{"formula": "baddeleyite (zirconium dioxide)", "case": "defect pair of a H interstitial and interstitial O (Hᵢ–Oᵢ), charge 0, spin 1/2, about C1 symmetry, nucleus: Zr with 8 O at 2.06 to 2.36 Å, 4.26 Å from the atom with the most spin", "xc": "DD-PBE0 on HSE06 geometries", "remark": "this charge is never the stable one", "e²qQ/h (⁹¹Zr) [MHz]": -29.3, "spin-up minus spin-down electron count in the atom's Voronoi cell [electrons]": 0.009}